First-principles data

1. Na2SrZnSb2 (Pmc21): r2SCAN+rVV10 wavenumber of the lowest optical phonon at the Γ point 54 cm^-1, maximum phonon frequency ω_max at Γ (with NAC) 215 cm^-1, mean wavenumber of the polar vibrational modes 97 cm^-1
2. Hg2Zn3(CN)4Cl2 (Cm): r2SCAN+rVV10 wavenumber of the lowest optical phonon at the Γ point 24 cm^-1, maximum phonon frequency ω_max at Γ (with NAC) 2282 cm^-1
3. K2PdBr4 (dipotassium tetrabromopalladate) (P4/mmm): r2SCAN+rVV10 wavenumber of the lowest optical phonon at the Γ point 54 cm^-1, maximum phonon frequency ω_max at Γ (with NAC) 255 cm^-1
4. Au(NH3)Br (P21/m): r2SCAN+D4 wavenumber of the lowest optical phonon at the Γ point 22 cm^-1, maximum phonon frequency ω_max at Γ (with NAC) 3547 cm^-1
5. CaThP2 (R-3m): r2SCAN+rVV10 wavenumber of the lowest optical phonon at the Γ point 126 cm^-1, maximum phonon frequency ω_max at Γ (with NAC) 320 cm^-1
6. cristobalite silicon(IV) oxide (P41212): r2SCAN+rVV10 wavenumber of the lowest optical phonon at the Γ point 65 cm^-1, maximum phonon frequency ω_max at Γ (with NAC) 1238 cm^-1
7. ordered Hg0.5Cd0.5S (Ibam): r2SCAN+rVV10 wavenumber of the lowest optical phonon at the Γ point 45 cm^-1, maximum phonon frequency ω_max at Γ (with NAC) 371 cm^-1
8. TlSnF3 (P4/nmm): r2SCAN+rVV10 wavenumber of the lowest optical phonon at the Γ point 21 cm^-1, maximum phonon frequency ω_max at Γ (with NAC) 434 cm^-1
9. LaBiO2Te (P4/nmm): r2SCAN+rVV10 wavenumber of the lowest optical phonon at the Γ point 14 cm^-1, maximum phonon frequency ω_max at Γ (with NAC) 541 cm^-1, mean wavenumber of the polar vibrational modes 15 cm^-1
10. KICl4 (I4/mcm): r2SCAN+rVV10 wavenumber of the lowest optical phonon at the Γ point 51 cm^-1, maximum phonon frequency ω_max at Γ (with NAC) 313 cm^-1
11. Rb2Nb2OSe5 (P21): r2SCAN+rVV10 wavenumber of the lowest optical phonon at the Γ point 17 cm^-1, maximum phonon frequency ω_max at Γ (with NAC) 621 cm^-1
12. KNa2AlF6 (Fm-3m): r2SCAN+rVV10 wavenumber of the lowest optical phonon at the Γ point -141 cm^-1, maximum phonon frequency ω_max at Γ (with NAC) 702 cm^-1